{"compound": "C(0001) (P63/mmc)/PdHg(110) (P4/mmm) junction", "method": "r2SCAN+rVV10", "separation work [J/m^2]": 0.455, "closest atomic contact across the interface [Å]": 3.35, "work function of C minus that of PdHg [eV]": -0.0499}
{"compound": "P63/mmc Mg(0001) on P63/mmc LiO(11-20), fit 3", "method": "r2SCAN+rVV10", "closest atomic contact across the interface [Å]": 1.88, "interfacial dipole [eV]": 0.498}
{"compound": "junction between In0.125Al0.875As0.625P0.375 and AlxGa1−xAs (x = 0.25), pseudomorphic on GaAs(001)", "method": "HSE06 + SOC", "barrier height for electrons going from In0.125Al0.875As0.625P0.375 to Al0.25Ga0.75As [eV]": 0.135, "barrier height for holes going from In0.125Al0.875As0.625P0.375 to Al0.25Ga0.75As [eV]": -0.493, "calculated bandgap of In0.125Al0.875As0.625P0.375 [eV]": 1.98, "calculated bandgap of Al0.25Ga0.75As [eV]": 1.62}
{"compound": "Cr(110) (Im-3m)/ZnTiO3(10-14) (R-3) junction", "method": "r2SCAN+rVV10", "remark": "this method failed a lab check: work of separation", "separation work [J/m^2]": 2.24}